Simulation summary

| Compound | Symmetry | Case | Theory | Remark | Energy of formation [eV/atom] | measured |
|---|---|---|---|---|---|---|
| hexagonal SiS₂ | #194 | - | r2SCAN+D3(BJ) | - | -0.22 | SiS2 (Ibam): formation enthalpy -250.6 kJ/mol (298 K) |
| WCu6Ti5 | Cmmm | - | DFT-HSE06 | - | 0.11 | - |
| hexagonal Ru₂B₃ | #194 | - | TPSS | doubtful: it includes the strain energy of another functional's geometry | -0.31 | - |
| tetragonal AuIn₂BiSe₂ | #119 | - | DFT-HSE06 | - | -0.23 | - |
| tetragonal CdZnPbSe₄ | #82 | - | DFT-HSE06 | - | -0.49 | - |
| tetragonal ordered CaHf₀.₅Ti₀.₅O₃ | #87 | - | vdW-DF2 | - | -3.63 | - |
| hexagonal SiW₂AlC₂ | #194 | - | DFT-r2SCAN | - | 0.19 | - |
| trigonal NbSeS | #164 | P-3m1 order with 38% unlike pairs | MACE-MPA-0 (machine-learned potential) | doubtful: it includes the strain energy of another functional's geometry | -0.90 | - |
| Cd2SnGeAs4 | Ama2 | - | MACE-MPA-0 (machine-learned potential) | - | -0.07 | - |
| In5NAs4 | I4/mmm | - | DFT (LDA) | - | 0.02 | - |
| monoclinic Mn₂VO₅ | #15 | - | PBE+U | - | -2.12 | - |
| tetragonal MnFe₅Ga₄ | #123 | - | OFR2 | doubtful: it includes the strain energy of another functional's geometry | -0.01 | - |
| monoclinic AuSn₄P₂ | #12 | - | DFT (LDA) | doubtful: it includes the strain energy of another functional's geometry | -0.05 | - |
| monoclinic C₄O₂Te₄ | #14 | - | DFT (LDA) | doubtful: it includes the strain energy of another functional's geometry | 0.27 | - |
| Tl2CdZnF6 | Fm-3m | - | DFT-r2SCAN | - | -2.32 | - |
| tetragonal Ta₂PtNiCu₂Al₂ | #115 | - | DFT-r2SCAN | - | -0.36 | - |
| Sr3Bi2 | R-3 | - | DFT-PBEsol | - | -0.94 | - |
| tetragonal ZnCoSe₂ | #115 | - | r2SCAN+rVV10 | - | -0.39 | - |
| trigonal Pb₂BO₃Br | #150 | - | WC | doubtful: it includes the strain energy of another functional's geometry | -1.64 | - |
| monoclinic WNi₂ | #12 | - | DFT-PBEsol | - | -0.01 | - |
| cubic Sr₂Au₆Pb | #225 | - | WC | doubtful: it includes the strain energy of another functional's geometry | -0.42 | - |
| hexagonal Li₅Si | #189 | - | MACE-MPA-0 (machine-learned potential) | - | -0.16 | - |
| trigonal Cu₂TiN₂ | #164 | - | PET-MAD-S 1.6 (machine-learned potential) | - | -0.51 | - |
| orthorhombic ordered CoS₀.₂₅Se₀.₅Te₀.₂₅ | #21 | - | DFT-r2SCAN | - | -0.09 | - |